First-principles data

Task: estimate the PBE result for MgCaAsBr (space group Pmm2) (on the lattice of CaMgAsI).
Answer: wavenumber of the lowest-lying optical phonon at the Brillouin zone centre (negative if imaginary) -48.98 cm^-1

Task: estimate the PBE+D3 result for CuInTe2 (space group I-42d).
Answer: wavenumber of the lowest-lying optical phonon at the Brillouin zone centre (negative if imaginary) 51.06 cm^-1

Task: estimate the PET-OMat-S (machine-learned potential) result for NiFeB (space group Ima2).
Answer: wavenumber of the lowest-lying optical phonon at the Brillouin zone centre (negative if imaginary) 88.08 cm^-1

Q: What does PBE give for ferroelectric LiNbO3 (space group R3c) (at 1.5 GPa)?
A: The wavenumber of the lowest-lying optical phonon at the Brillouin zone centre (negative if imaginary) is 135.6 cm^-1.

Q: What does MACE-MPA-0 (machine-learned potential) give for SrTiO3 (space group R3m)?
A: The wavenumber of the lowest-lying optical phonon at the Brillouin zone centre (negative if imaginary) is 105.2 cm^-1.

Task: estimate the PET-MAD-S 1.6 (machine-learned potential) result for ordered CdS<sub>0.75</sub>Te<sub>0.25</sub> (space group P3m1) (-1.2% biaxial strain in the (0001) plane).
Answer: wavenumber of the lowest-lying optical phonon at the Brillouin zone centre (negative if imaginary) 27.51 cm^-1

Task: estimate the MACE-MPA-0+D3(BJ) (machine-learned potential) result for Sc<sub>2</sub>YLaO<sub>6</sub> (space group P-3m1).
Answer: wavenumber of the lowest-lying optical phonon at the Brillouin zone centre (negative if imaginary) 81.82 cm^-1

Q: What does GFN1-xTB (tight binding) give for a nanosheet of WNbS<sub>4</sub> (+0.8% biaxial strain in its plane)?
A: The wavenumber of the lowest-lying optical phonon at the Brillouin zone centre (negative if imaginary) is 105.3 cm^-1.